DFT results

r²SCAN gives BiGa2Mg4 in No. 119 a mean Bader effective charge Q_B of Mg of 1.48 e, a mean Bader effective charge Q_B of Ga of -1.96 e and a mean Bader effective charge Q_B of Bi of -1.98 e. r2SCAN+U predicts that Ce2EuK3O6 in No. 12 has a mean Bader effective charge Q_B of K of 0.81 e, a mean Bader effective charge Q_B of Ce of 2.11 e, a mean Bader effective charge Q_B of Eu of 1.79 e and a mean Bader effective charge Q_B of O of -1.41 e. r2SCAN+rVV10 predicts that C6H15ClN2O in No. 4 has a mean Bader effective charge Q_B of C of 0.32 e, a mean Bader effective charge Q_B of H of 0.17 e, a mean Bader effective charge Q_B of O of -1.26 e, a mean Bader effective charge Q_B of N of -1.24 e and a mean Bader effective charge Q_B of Cl of -0.77 e. r2SCAN+rVV10 gives BaMnSe4Sn in No. 43 a mean Bader effective charge Q_B of Ba of 1.50 e, a mean Bader effective charge Q_B of Mn of 1.12 e, a mean Bader effective charge Q_B of Sn of 1.28 e and a mean Bader effective charge Q_B of Se of -0.97 e. r2SCAN+rVV10 predicts that NaLiPbCl4 in Imma has a mean Bader effective charge Q_B of Na of 0.88 e, a mean Bader effective charge Q_B of Li of 0.91 e, a mean Bader effective charge Q_B of Pb of 1.31 e and a mean Bader effective charge Q_B of Cl of -0.78 e. r²SCAN gives SrHgAl in Imm2 a mean Bader effective charge Q_B of Sr of 1.35 e, a mean Bader effective charge Q_B of Hg of -1.52 e and a mean Bader effective charge Q_B of Al of 0.17 e. r2SCAN+rVV10 predicts that F3InSn in No. 8 has a mean Bader effective charge Q_B of In of 0.90 e, a mean Bader effective charge Q_B of Sn of 1.51 e and a mean Bader effective charge Q_B of F of -0.80 e. r2SCAN+U gives CeSc3(BO3)4 in R32 a mean Bader effective charge Q_B of Ce of 2.25 e, a mean Bader effective charge Q_B of Sc of 2.18 e, a mean Bader effective charge Q_B of B of 2.42 e and a mean Bader effective charge Q_B of O of -1.54 e. r2SCAN+rVV10 gives CsTlPo2 in I4/mcm a mean Bader effective charge Q_B of Cs of 0.73 e, a mean Bader effective charge Q_B of Tl of 0.34 e and a mean Bader effective charge Q_B of Po of -0.53 e. r²SCAN predicts that Sr3CaZn4 in P4/mmm has a mean Bader effective charge Q_B of Sr of 1.23 e, a mean Bader effective charge Q_B of Ca of 1.29 e and a mean Bader effective charge Q_B of Zn of -1.24 e. r2SCAN+rVV10 predicts that TlBr3 in C2/m has a mean Bader effective charge Q_B of Tl of 1.15 e and a mean Bader effective charge Q_B of Br of -0.38 e. r²SCAN gives Ti3O in P312 a mean Bader effective charge Q_B of Ti of 0.50 e and a mean Bader effective charge Q_B of O of -1.49 e. r²SCAN predicts that Ba2In15Sn2 in No. 166 has a mean Bader effective charge Q_B of Ba of 1.27 e, a mean Bader effective charge Q_B of In of -0.14 e and a mean Bader effective charge Q_B of Sn of -0.20 e. r2SCAN+rVV10 predicts that AuCs3Po in No. 176 has a mean Bader effective charge Q_B of Cs of 0.70 e, a mean Bader effective charge Q_B of Au of -0.69 e and a mean Bader effective charge Q_B of Po of -1.42 e. r²SCAN predicts that La3Ni3Zn in No. 63 has a mean Bader effective charge Q_B of La of 1.11 e, a mean Bader effective charge Q_B of Ni of -0.97 e and a mean Bader effective charge Q_B of Zn of -0.42 e. r²SCAN predicts that Au6BaGe4 in No. 1 has a mean Bader effective charge Q_B of Ba of 1.39 e, a mean Bader effective charge Q_B of Au of -0.52 e and a mean Bader effective charge Q_B of Ge of 0.43 e. r²SCAN predicts that CoS4Zr2 in No. 8 has a mean Bader effective charge Q_B of Co of 0.49 e, a mean Bader effective charge Q_B of Zr of 2.03 e and a mean Bader effective charge Q_B of S of -1.14 e. r²SCAN predicts that GaS3Sc4 in No. 139 has a mean Bader effective charge Q_B of Sc of 1.61 e, a mean Bader effective charge Q_B of Ga of -1.78 e and a mean Bader effective charge Q_B of S of -1.55 e. r²SCAN predicts that Fe3Mn2V4 in No. 164 has a mean Bader effective charge Q_B of V of 0.68 e, a mean Bader effective charge Q_B of Mn of -0.49 e and a mean Bader effective charge Q_B of Fe of -0.59 e. r2SCAN+rVV10 predicts that AgIn5Se8 in No. 111 has a mean Bader effective charge Q_B of Ag of 0.28 e, a mean Bader effective charge Q_B of In of 1.11 e and a mean Bader effective charge Q_B of Se of -0.73 e. r²SCAN predicts that AlB4Hf in No. 191 has a mean Bader effective charge Q_B of Hf of 1.57 e, a mean Bader effective charge Q_B of Al of 2.36 e and a mean Bader effective charge Q_B of B of -0.98 e. r2SCAN+rVV10 gives AgAuBaSe2 in No. 67 a mean Bader effective charge Q_B of Ag of 0.34 e, a mean Bader effective charge Q_B of Ba of 1.44 e, a mean Bader effective charge Q_B of Au of -0.07 e and a mean Bader effective charge Q_B of Se of -0.86 e. r²SCAN predicts that CdF6NaTl in No. 102 has a mean Bader effective charge Q_B of Na of 0.91 e, a mean Bader effective charge Q_B of Tl of 1.95 e, a mean Bader effective charge Q_B of Cd of 1.53 e and a mean Bader effective charge Q_B of F of -0.73 e. r²SCAN gives ordered GaSb0.125As0.875 in No. 216 a mean Bader effective charge Q_B of Ga of 0.71 e, a mean Bader effective charge Q_B of Sb of -0.42 e and a mean Bader effective charge Q_B of As of -0.75 e. r2SCAN+rVV10 predicts that Cl14KZr in No. 1 has a mean Bader effective charge Q_B of K of 0.88 e, a mean Bader effective charge Q_B of Zr of 2.43 e and a mean Bader effective charge Q_B of Cl of -0.24 e. r²SCAN gives PdPt3Si2 in No. 26 a mean Bader effective charge Q_B of Pd of -0.09 e, a mean Bader effective charge Q_B of Pt of -0.91 e and a mean Bader effective charge Q_B of Si of 1.41 e. r²SCAN predicts that Zr2PdGa in Amm2 has a mean Bader effective charge Q_B of Zr of 1.41 e, a mean Bader effective charge Q_B of Pd of -1.62 e and a mean Bader effective charge Q_B of Ga of -1.20 e. r2SCAN+rVV10 predicts that C10H6Cu3N16O4 in P21/c has a mean Bader effective charge Q_B of Cu of 1.13 e, a mean Bader effective charge Q_B of C of 0.83 e, a mean Bader effective charge Q_B of O of -1.23 e, a mean Bader effective charge Q_B of N of -0.48 e and a mean Bader effective charge Q_B of H of 0.16 e. r²SCAN gives B2CrW3 in No. 42 a mean Bader effective charge Q_B of W of 0.46 e, a mean Bader effective charge Q_B of Cr of 0.74 e and a mean Bader effective charge Q_B of B of -1.07 e. r²SCAN gives Cl2Li5S4Sb in No. 38 a mean Bader effective charge Q_B of Li of 0.90 e, a mean Bader effective charge Q_B of Sb of 1.67 e, a mean Bader effective charge Q_B of S of -1.09 e and a mean Bader effective charge Q_B of Cl of -0.92 e. r²SCAN gives IrTa2Ti in No. 131 a mean Bader effective charge Q_B of Ti of 1.16 e, a mean Bader effective charge Q_B of Ta of 0.66 e and a mean Bader effective charge Q_B of Ir of -2.48 e. r²SCAN gives La6Sn2C in Fm-3m a mean Bader effective charge Q_B of La of 0.98 e, a mean Bader effective charge Q_B of Sn of -1.95 e and a mean Bader effective charge Q_B of C of -1.94 e.